Simulation summary

CuCoPtNi (Pmmm), -0.75% biaxial strain in the (100) plane by PET-OMat-S (machine-learned potential) => energy relative to the unstrained structure 0.924 meV atom⁻¹, average in-plane normal stress (+ tensile, − compressive) -1.606 GPa